Within r2SCAN+U, cubic rubidium silver neptunium oxide Rb₄AgNp₃O₁₂ [Im3̄m, cubic] is found to have a states at the Fermi level per eV per atom of its element (Ag 4d) of 0.79, a states at the Fermi level per eV per atom of its element (Np 6d) of 0.006, a states at the Fermi level per eV per atom of its element (Np 5f) of 0.22 and a states at the Fermi level per eV per atom of its element (O 2p) of 0.13.
Within r2SCAN+rVV10, Ag3ZrBr8 [R-3m] is found to have a states at the Fermi level per eV per atom of its element (Ag 4d) of 0.73, a states at the Fermi level per eV per atom of its element (Zr 4d) of 0.18 and a states at the Fermi level per eV per atom of its element (Br 4p) of 0.53.
Within DFT-r2SCAN, LaAuN [P4/nmm] is found to have a states at the Fermi level per eV per atom of its element (La 5d) of 0.10, a states at the Fermi level per eV per atom of its element (La 4f) of 0.047, a states at the Fermi level per eV per atom of its element (Au 5d) of 0.10 and a states at the Fermi level per eV per atom of its element (N 2p) of 0.29.
Within DFT-r2SCAN, triclinic nickel platinum germanide Ni₄Pt₂Ge [P1, triclinic] is found to have a states at the Fermi level per eV per atom of its element (Ni 3d) of 1.17, a states at the Fermi level per eV per atom of its element (Pt 5d) of 0.60, a states at the Fermi level per eV per atom of its element (Ge 4s) of 0.092 and a states at the Fermi level per eV per atom of its element (Ge 4p) of 0.24.
tetragonal barium plutonium titanium oxide BaPuTi₂O₆ [P4/mmm, tetragonal] was studied in r2SCAN+U, where its states at the Fermi level per eV per atom of its element (Ba 5d) equals 0.035, its states at the Fermi level per eV per atom of its element (Pu 6d) equals 0.043, its states at the Fermi level per eV per atom of its element (Pu 5f) equals 1.47, its states at the Fermi level per eV per atom of its element (Ti 3d) equals 0.81 and its states at the Fermi level per eV per atom of its element (O 2p) equals 0.026.
tetragonal Hf-Rh-Au compound HfRhAu₂ [P4/nmm, tetragonal] was studied in DFT-r2SCAN, where its states at the Fermi level per eV per atom of its element (Hf 5d) equals 0.72, its states at the Fermi level per eV per atom of its element (Rh 4d) equals 0.35 and its states at the Fermi level per eV per atom of its element (Au 5d) equals 0.093.
Within DFT-r2SCAN, tetragonal Hf-Pd-Cu compound Hf₂PdCu [P4/mmm, tetragonal] is found to have a states at the Fermi level per eV per atom of its element (Hf 5d) of 1.35, a states at the Fermi level per eV per atom of its element (Pd 4d) of 0.22 and a states at the Fermi level per eV per atom of its element (Cu 3d) of 0.27.
Within DFT-r2SCAN, tetragonal iron nickel arsenide Fe₄Ni₁₅As [P4/mmm, tetragonal] is found to have a states at the Fermi level per eV per atom of its element (Fe 3d) of 0.25, a states at the Fermi level per eV per atom of its element (Ni 3d) of 0.66, a states at the Fermi level per eV per atom of its element (As 4s) of 0.031 and a states at the Fermi level per eV per atom of its element (As 4p) of 0.31.